Task: estimate the HSE06 hybrid DFT result for BaSrGaGeN (space group P21/m, #11).
Answer: calculated E_g^dir 0.92 eV and calculated band-gap energy (incl. SOC) 0.36 eV

Q: What does HSE06 hybrid DFT give for Ca2CmSbO6 (space group Pc, #7)?
A: The calculated E_g^dir is 5.32 eV and the calculated band-gap energy (incl. SOC) is 4.61 eV.

Task: estimate the HSE06 hybrid DFT result for C7H12Cl3NO4S (space group P-1, #2).
Answer: calculated E_g^dir 3.96 eV and calculated band-gap energy (incl. SOC) 3.94 eV

Task: estimate the HSE06 hybrid DFT result for C11H19N3O6 (space group P-1, #2).
Answer: calculated E_g^dir 4.68 eV and calculated band-gap energy (incl. SOC) 4.68 eV

Task: estimate the HSE06 hybrid DFT result for Au2Se3 (space group C2/c).
Answer: calculated E_g^dir 0.61 eV, calculated band-gap energy (incl. SOC) 0.49 eV and calculated min. direct gap (incl. SOC) 0.63 eV

Task: estimate the HSE06 hybrid DFT result for KLi2SbCl6 (space group R-3).
Answer: calculated E_g^dir 4.20 eV, calculated band-gap energy (incl. SOC) 4.04 eV and calculated min. direct gap (incl. SOC) 4.06 eV

Task: estimate the HSE06 hybrid DFT result for Fr2RuBr6 (space group Fm-3m, #225).
Answer: calculated E_g^dir 1.40 eV

Task: estimate the GW (G0W0 from r2SCAN) result for tetragonal As2O5.
Answer: calculated E_g^dir 4.63 eV, quasiparticle weight at the valence band maximum 0.78, QP renormalization factor Z_CBM 0.82, calculated band-gap energy (incl. SOC) 4.63 eV and calculated min. direct gap (incl. SOC) 4.63 eV